At the PW91 level, tetragonal SnP(100) (7.7 Å thick film) (remark: doubtful: it includes the strain energy of another functional's geometry) shows an E_surf of 0.61 J/m2.

According to GGA-PBEsol, Nb2MoSi6 [C222] has a ΔEf of -0.62 eV per atom.

According to PBE+D3(BJ), a 2D form of TeSeO6 [C2] (1L) has a calculated bandgap of 2.40 eV.

At the GGA-PBEsol level, Pb5SeTe4 [I4/mmm] shows an a-axis lattice constant of 4.515 Å and a c lattice constant of 31.86 Å.

At the GGA-PBE level, TiTa(010) [Cmmm] (18.6 Å thick film) shows an E_vac − EF of 4.52 eV.

At the r²SCAN level, MgSnSi2O6 [C2/c] shows a volumetric mass density of 4.193 g/cm^3, a ⟨dNN⟩ of 1.734 Å, an a-axis lattice constant of 9.966 Å, a cell parameter along the b axis of 9.084 Å, a c lattice constant of 5.369 Å and a conventional unit cell angle β of 105.9 deg.

At the HSE level, HfTiO4 [I-4m2] shows a calculated bandgap of 3.72 eV. Experimentally, HfTiO4 (orthorhombic, Pbcn) has an optical gap of 3.42 eV (nanostructure, nanocrystalline sputtered film, allowed indirect transition, optical transmission).

At the GGA-PBE level, a (001)-oriented film of Ru2Al3 (thickness of about 14 Å, with substitution of the outermost Al by Ti) shows an average DOS within approximately ±0.2 eV of the Fermi level of 0.608 states/eV per atom, a spin polarization near the Fermi level of 4.06 % and a max. atomic spin moment ms of 0.190 μ_B.

At the Stillinger-Weber (force field) level, CdHg4Se4Te [Imm2] shows an arithmetic mean of the Voigt and Reuss shear moduli of 18.92 GPa and a Young's modulus (Voigt–Reuss–Hill average) of 50.30 GPa.

According to GGA-PBEsol, a neutral Hf vacancy in Hf3TiO8 [P-43m] (pure-element reservoirs, 24-atom supercell) has a formation enthalpy of 16.96 eV.

According to PBE+D3(BJ), the (110) surface of Ga4GeS8 [C2/m] (7.0 Å film) (remark: doubtful: it includes the strain energy of another functional's geometry) has an E_surf of 0.18 J/m2.

At the PW91 level, the (10-11) surface of In2S3 [R-3c] (5.5 Å film) shows a calculated lowest direct bandgap of 1.451 eV. Experimentally, bulk In2S3 (β, I41/amd) has a smallest direct gap of 2.0 eV (300 K, optical).